monoclinic CuAgB₂S₂Se₂ (C2), +1.6% biaxial strain parallel to (010), zero out-of-plane strain by PBEsol (remark: without LO-TO splitting) → highest Γ-point phonon frequency 623 cm⁻¹
trigonal LuAl₂Si₂ (P3̄m1), -0.8% (0001) biaxial strain by mBEEF → average DOS within approximately ±0.2 eV of the Fermi level 0.282 states/eV per atom, E_strained − E_unstrained 0.889 meV per atom, average in-plane normal stress (+ tensile, − compressive) -0.677 GPa